Crystal, System, Theory, Remark, Result
excess oxygen atom in a-Ta50C25N25, "one supercell, highest-energy transition state of the easiest percolating path, with Ta atoms at 1.94, 2.16 and 2.17 Å, ZPE not included", PBEsol on rescaled r²SCAN geometries, not checked against measurements; for H in metallic glasses such barriers are mostly above the measured ones; a learned potential made the glass, "Ea,perm (per atom, vs. triplet O2 gas) -1.54 eV"
excess nitrogen atom in a-TaN, "one supercell, highest-energy transition state of the easiest percolating path, with Ta atoms at 1.95, 2.06 and 2.09 Å, ZPE not included", PBEsol on rescaled r²SCAN geometries, "not checked against measurements; exchange with the host's own atoms wasn't searched, and may be easier; for H in metallic glasses such barriers are mostly above the measured ones; a learned potential made the glass", "activation energy of permeability (per atom, from N2 gas) 1.74 eV; diffusion activation energy ED 3.60 eV"
excess oxygen atom in a-Ru50Ta50, "in one cell, at the highest saddle of the easiest endless path, with nearby atoms Ta 2.00, Ta 2.04, Ru 2.10 Å away, without zero-point energy", PBEsol on rescaled r²SCAN geometries, not checked against measurements; for H in metallic glasses such barriers are mostly above the measured ones; a learned potential made the glass, "Ea,perm (per atom, vs. triplet O2 gas) -1.65 eV; diffusion activation energy ED 1.74 eV"
excess nitrogen atom in a-Ta36Si14N50, "one supercell, highest-energy transition state of the easiest percolating path, with Ta atoms at 1.89, 1.99 and 2.23 Å, ZPE not included", PBEsol on rescaled r²SCAN geometries, "not checked against measurements; a saddle's energy may be too low, if the glass itself settled; exchange with the host's own atoms wasn't searched, and may be easier; for H in metallic glasses such barriers are mostly above the measured ones; a learned potential made the glass", "activation energy of permeability (per atom, from N2 gas) 1.18 eV"
an extra F atom in amorphous WN, "in one cell, at the highest saddle of the easiest endless path, with nearby atoms W 2.05, N 2.26, N 2.30, W 2.40, W 2.45 Å away, without zero-point energy", RPBE on rescaled r²SCAN geometries, not checked against measurements; for H in metallic glasses such barriers are mostly above the measured ones; a learned potential made the glass, "activation energy of permeability (per atom, from F2 gas) 0.80 eV; diffusion activation energy ED 2.84 eV"
excess oxygen atom in a-Mo2C, "mean of the supercells, without zero-point correction", RPBE on rescaled r²SCAN geometries, not checked against measurements; for H in metallic glasses such barriers are mostly above the measured ones; a learned potential made the glass, "Ea,perm (per atom, vs. triplet O2 gas) 0.37 eV; diffusion activation energy ED 2.31 eV"
excess carbon atom in a-WSi2, "in one cell, at the highest saddle of the easiest endless path, with nearby atoms W 1.95, W 1.97, W 2.24, W 2.38 Å away, without zero-point energy", RPBE on rescaled r²SCAN geometries, not checked against measurements; for H in metallic glasses such barriers are mostly above the measured ones; a learned potential made the glass, "activation energy of permeation (per atom, from diamond) 2.34 eV; diffusion activation energy ED 1.65 eV"
excess oxygen atom in a-TiSi, "in one cell, at the highest saddle of the easiest endless path, with nearby atoms Si 1.70, Ti 2.05, Ti 2.21, Ti 2.44 Å away, without zero-point energy", PBEsol on rescaled r²SCAN geometries, not checked against measurements; for H in metallic glasses such barriers are mostly above the measured ones; a learned potential made the glass, "Ea,perm (per atom, vs. triplet O2 gas) -1.94 eV"